Computed values

Formula; Symmetry; Method; Remark; ΔE_mix vs. P4/mmm Sr2HfTiO6 and P4/mmm Sr2ZrTiO6 [meV per atom]
Sr4HfZrTi2O12; I4/mmm; vdW-DF-C09; doubtful: it includes the strain energy of another functional's geometry; 0.072